| Compound | Space group | Case | Method | Remark | Result |
|---|---|---|---|---|---|
| Ti₄InBiN₂ | P-6m2 | neutral vacancy on the N sublattice (VN), 32-atom cell | HSE06 | - | DOS near EF (about ±0.4 eV) 0.522 states/eV per atom |
| ZrTiC | C2/m | (110) facet, 12.2 Å film | r2SCAN | - | surface formation energy 2.64 J m⁻² |
| ordered Mg₀.₅Cd₀.₅O | Pmmn | (100) facet, 9.4 Å film | r2SCAN | - | theoretical electronic band gap 0.70 eV |
| LaYAu₂Ge₂ | Imm2 | - | r2SCAN | doubtful: the cell and its end members may not have kept one structure | formation energy referenced to the P63/mmc phases of LaAuGe and YAuGe 15.14 meV per atom |
| IrRhZnSn | F-43m | (110) facet, 6.6 Å film | PBEsol | - | E_vac − EF 4.89 eV |
| ordered Mg₀.₅Zn₀.₅S₀.₅Se₀.₅ | P6₃mc | (10-10) facet, 3.5 Å film | N12-SX | - | theoretical electronic band gap 3.90 eV |
| HfSiO4 | I41/amd | Al substituting for Si, 16.7% Al | r2SCAN | - | a-axis lattice constant 6.568 Å; c lattice constant 6.017 Å; average bond length at the dopant site (4 nearest neighbors) 1.722 Å; volumetric strain based on volume per atom 1.217 % |
| ordered In₀.₂Al₀.₈P₀.₂Sb₀.₈ | I-4 | (100) facet, 19.2 Å film | PBEsol | - | ionization potential (IP) 5.00 eV |